Within DFT-PBEsol, a neutral Rh antisite on the Al site in RhPtAl2 (space group Cmmm) (32-atom supercell, referenced to the pure elements) is found to have an energy of formation of 1.4 eV. Within DFT (r2SCAN), Pt substituting for Pd in PdCo3SiGe3 (space group Cm) (1 in 4) is found to have a unit cell dimension a of 11.69 Å, a unit cell dimension b of 3.597 Å, a length of lattice vector c of 5.406 Å, an average nearest-neighbor distance at the doped site of 2.288 Å and a relative change in mean atomic volume of 0.065 %. Within N12, CaPt3Si (space group I4mm) (remark: doubtful: it includes the strain energy of another functional's geometry) is found to have a formation enthalpy of -0.9 eV per atom. Within mBEEF, the (11-20) surface of RbIrPoO6 (space group P312) (5.5 Å film) is found to have a total magnetic moment per atom of 0.0 μB/atom.